First-principles data

Formula	Symmetry	Theory	Energy difference E(lowest other structure found) − E(crystal) with both relaxed by an ML potential instead of DFT [meV/atom]
Li3YF6	R3	a learned potential	-43
Na3YF6	R3	a learned potential	-20